Within GGA-PBEsol, chalcopyrite-type zinc silicon diphosphide (-3% axial strain in the [110] direction) is found to have an energy relative to the unstrained cell of 7.841 meV/atom and a uniaxial stress, positive in tension of -4.528 GPa.
Y2Sc2InN5 (Immm) was studied in r²SCAN, where its electron effective mass equals 0.34 electron masses.